Calculated properties

r2SCAN meta-GGA run on amorphous InGaZnO4 of low density (5.53 g/cm³), Zn atom (bonded to 3 O; 3.21 Å from the defect) at an O vacancy (charge +2; the missing O was bonded to 2 In and 1 Zn; nearest metals Zn at 2.8 Å, In at 2.9 Å, Zn at 3.2 Å, In at 3.3 Å and Ga at 3.6 Å) (remark: not checked against measurements; a learned potential made the glass; without the cell's charged background, about 0.2 eV higher per unit of positive charge; with the core hole its sign may differ) finished: initial-state Zn 1s core-level shift (CLS) from the mean Zn binding energy in the defect-free film = 0.40 eV, initial-state ΔBE(Zn 1s) vs. the same atom without the defect = 0.04 eV